Relaxed structures from a DFT study of the reaction O-H* + InMe3 → O-InMe2* + CH4 (first ligand exchange) on hydroxylated monoclinic HfO2(-111), with 2.3 terminal OH and 2.3 bridging OH per nm²

They can include metastable forms and reference structures, such as a clean host or a free molecule. Learned potentials proposed many of the starting structures, and made any amorphous part.

A slab (C2H17Hf36InO78), relaxed in r2SCAN+rVV10 with the first 45 atoms held:
134
Lattice="11.8704 0 0 -4.9449 11.0328 0 0 0 27.5" pbc="T T F"
H 5.751 0.775 6.004
H 0.148 4.439 6
H 6.411 8.122 6.001
O 6.536 0.742 6.556
O 0.933 4.409 6.553
O 7.196 8.091 6.554
H 7.313 2.317 6.789
H 1.708 5.995 6.787
H -3.897 9.674 6.787
O 7.827 3.063 7.194
O 2.221 6.74 7.193
O -3.384 10.418 7.194
O 10.59 0.437 7.717
O 4.985 4.115 7.717
O -0.62 7.793 7.717
O 4.18 0.523 7.891
O -1.425 4.201 7.891
O 4.84 7.878 7.891
O 1.743 1.992 8.309
Hf 9.5 2.307 8.263
O 8.008 5.67 8.308
Hf 3.895 5.984 8.263
O 2.403 9.348 8.307
Hf -1.71 9.662 8.263
Hf 6.26 0.164 8.485
O 8.253 0.694 8.528
Hf 3.756 2.563 8.468
Hf 0.655 3.841 8.484
O 2.648 4.372 8.528
Hf -1.849 6.241 8.467
Hf 6.92 7.519 8.484
O -2.957 8.05 8.527
Hf 4.416 9.918 8.467
Hf 0.508 0.409 8.787
Hf 6.774 4.087 8.787
Hf 1.168 7.764 8.787
O 5.817 2.116 9.188
O 0.213 5.793 9.187
O 6.478 9.47 9.187
O -0.556 2.245 9.378
O 5.71 5.923 9.378
O 0.104 9.6 9.378
O 8.502 3.201 9.728
O 2.897 6.879 9.728
O -2.708 10.556 9.728
O 3.698 2.767 10.434
O -1.906 6.447 10.435
O 4.364 10.129 10.435
O 6.613 0.145 10.789
O 1.007 3.826 10.784
O 7.278 7.512 10.786
O 0.205 0.296 10.941
O 6.47 3.979 10.939
O 0.864 7.654 10.939
Hf 5.492 1.977 11.295
Hf -0.113 5.654 11.295
Hf 6.15 9.332 11.293
Hf -0.269 2.277 11.546
Hf 6.001 5.958 11.545
Hf 0.39 9.629 11.547
O 4.223 0.411 11.613
O -1.382 4.092 11.613
O 4.882 7.769 11.592
O 9.628 1.679 11.688
O 4.026 5.358 11.686
O -1.592 9.036 11.68
Hf -2.698 10.851 11.749
Hf 8.509 3.504 11.761
Hf 2.911 7.172 11.757
Hf 8.361 0.117 11.986
Hf 2.755 3.797 11.983
Hf -2.852 7.466 11.992
O 1.77 1.794 12.353
O 8.029 5.48 12.358
O 2.432 9.147 12.356
O 7.236 1.952 12.499
O 1.631 5.628 12.502
O -3.982 9.306 12.528
O 4.545 3 12.843
O -1.056 6.682 12.847
O 5.209 10.333 12.858
O -0.276 2.546 13.573
O 5.993 6.273 13.568
O 0.378 9.881 13.577
O 8.807 3.523 13.926
O 3.205 7.196 13.929
O -2.399 10.88 13.918
O 2.423 3.66 14.079
O -3.169 7.354 14.1
O 3.084 11.019 14.079
Hf 1.474 1.694 14.509
Hf 2.141 9.029 14.509
Hf 7.711 5.383 14.551
O 5.597 1.385 14.735
O -0.009 5.071 14.738
Hf 7.593 1.929 14.796
Hf 4.493 3.207 14.805
Hf 1.99 5.607 14.803
Hf -1.104 6.883 14.81
Hf -3.609 9.306 14.779
Hf 5.153 10.575 14.817
O 6.288 8.773 14.878
O 0.246 0.113 14.972
Hf -1.262 3.47 15.032
O 6.499 3.755 14.969
O 0.903 7.45 15.008
Hf -0.586 10.825 15.035
Hf 5.037 7.125 15.08
O 9.667 1.566 15.413
O 4.049 5.231 15.409
O -1.548 8.927 15.425
O 3.265 1.661 15.574
O -2.337 5.343 15.581
O 3.92 9.031 15.557
O 0.421 2.717 16.097
O 6.67 6.318 16.054
O 1.083 10.069 16.101
H 0.932 3.469 16.498
H 1.599 10.817 16.501
O 7.302 1.358 16.731
O 1.693 5.023 16.733
O -3.742 8.964 16.864
H -2.825 8.952 17.165
H 8.094 1.319 17.273
H 2.482 4.975 17.278
In 7.124 7.299 17.897
H 4.36 7.317 17.981
H -2.541 5.768 18.113
H 4.944 8.984 18.052
C 5.132 7.971 18.403
C 8.812 6.379 18.852
H -2.374 7.139 19.23
H 4.999 7.949 19.485
H 8.505 5.749 19.686

A slab (C2H17Hf36InO78), relaxed in r2SCAN+rVV10 with the first 45 atoms held:
134
Lattice="11.8704 0 0 -4.9449 11.0328 0 0 0 27.5" pbc="T T F"
H 5.751 0.775 6.004
H 0.148 4.439 6
H 6.411 8.122 6.001
O 6.536 0.742 6.556
O 0.933 4.409 6.553
O 7.196 8.091 6.554
H 7.313 2.317 6.789
H 1.708 5.995 6.787
H -3.897 9.674 6.787
O 7.827 3.063 7.194
O 2.221 6.74 7.193
O -3.384 10.418 7.194
O 10.59 0.437 7.717
O 4.985 4.115 7.717
O -0.62 7.793 7.717
O 4.18 0.523 7.891
O -1.425 4.201 7.891
O 4.84 7.878 7.891
O 1.743 1.992 8.309
Hf 9.5 2.307 8.263
O 8.008 5.67 8.308
Hf 3.895 5.984 8.263
O 2.403 9.348 8.307
Hf -1.71 9.662 8.263
Hf 6.26 0.164 8.485
O 8.253 0.694 8.528
Hf 3.756 2.563 8.468
Hf 0.655 3.841 8.484
O 2.648 4.372 8.528
Hf -1.849 6.241 8.467
Hf 6.92 7.519 8.484
O -2.957 8.05 8.527
Hf 4.416 9.918 8.467
Hf 0.508 0.409 8.787
Hf 6.774 4.087 8.787
Hf 1.168 7.764 8.787
O 5.817 2.116 9.188
O 0.213 5.793 9.187
O 6.478 9.47 9.187
O -0.556 2.245 9.378
O 5.71 5.923 9.378
O 0.104 9.6 9.378
O 8.502 3.201 9.728
O 2.897 6.879 9.728
O -2.708 10.556 9.728
O 3.713 2.788 10.433
O -1.895 6.479 10.43
O 4.365 10.151 10.434
O 6.627 0.158 10.799
O 1.016 3.829 10.789
O 7.282 7.518 10.772
O 0.196 0.303 10.942
O 6.47 3.974 10.95
O 0.869 7.663 10.942
Hf 5.493 1.975 11.294
Hf -0.112 5.664 11.29
Hf 6.155 9.331 11.287
Hf -0.272 2.285 11.549
Hf 6.006 5.97 11.535
O 4.873 7.763 11.526
O 4.218 0.408 11.552
O -1.389 4.096 11.554
Hf 0.392 9.645 11.555
O 9.625 1.677 11.722
Hf 8.516 3.515 11.747
O 4.048 5.343 11.742
O -1.57 9.046 11.717
Hf 2.918 7.172 11.757
Hf -2.704 10.855 11.753
Hf 8.364 0.108 12.004
Hf 2.756 3.787 11.987
Hf -2.855 7.495 11.994
O 1.762 1.799 12.347
O 8.042 5.501 12.32
O 2.426 9.146 12.362
O 7.234 1.956 12.545
O 1.638 5.634 12.502
O -3.979 9.315 12.495
O -1.069 6.664 12.842
O 4.505 2.871 12.874
O 5.162 10.253 12.872
O 6.063 6.428 13.536
O -0.267 2.63 13.565
O 0.441 10.042 13.592
O 8.866 3.571 13.883
O 3.259 7.217 13.923
O -2.353 10.896 13.911
O 8.025 0.009 14.124
O 2.431 3.675 14.079
O -3.161 7.392 14.113
Hf 1.48 1.71 14.491
Hf 7.759 5.436 14.48
Hf 2.179 9.033 14.5
O 6.466 3.827 14.647
O 0.205 0.157 14.75
Hf 7.639 2.029 14.736
Hf 4.501 3.231 14.821
O 0.013 5.084 14.772
Hf 2.014 5.621 14.787
Hf -1.091 6.902 14.8
Hf 5.163 10.569 14.824
O 0.931 7.461 14.93
Hf -3.569 9.377 14.852
O 6.336 8.787 15.024
O 5.714 1.44 15.142
Hf -1.247 3.508 15.052
Hf 5.089 7.133 15.088
Hf -0.586 10.836 15.084
O 9.646 1.537 15.404
O 4.074 5.239 15.375
O -1.469 8.905 15.365
O 3.276 1.663 15.538
O -2.323 5.37 15.566
O 3.922 9.019 15.598
O 0.421 2.707 16.101
O 6.647 6.165 16.071
O 1.065 9.942 16.155
H 0.942 3.451 16.5
O 7.82 2.941 16.684
O 1.729 5.031 16.72
H 1.583 10.508 16.733
O -3.501 9.901 16.775
H 8.521 2.546 17.213
H 2.529 4.931 17.242
H -2.843 9.484 17.334
H 4.512 3.12 17.462
In 6.846 4.706 17.668
C 4.926 3.844 18.171
H 4.194 4.636 18.328
H 9.415 5.126 18.42
H 8.472 6.595 18.689
C 8.475 5.512 18.815
H 5.041 3.301 19.111
H 8.406 5.277 19.877
